Crystal	Case	Method	Remark	Minimum Hf-W distance between adsorbate Hf and surface W [Å]	Minimum Cl-W distance between adsorbate Cl and surface W [Å]	Largest change in d(Hf–Cl) from the free to the adsorbed molecule [Å]	Largest change in d(Hf–C) from the free to the adsorbed molecule [Å]	Largest change in d(C–H) from the free to the adsorbed molecule [Å]
HfCp2Cl2 adsorbed on bare W(110)	coverage 0.88 per nm², intact	r2SCAN+rVV10	at best metastable, as a reacted form is lower in r2SCAN+rVV10	3.28	2.51	0.282	0.047	0.019